r²SCAN+U and HSE06 predicts that orthorhombic FeGaO3 in Pna21 has a static relative permittivity of 17.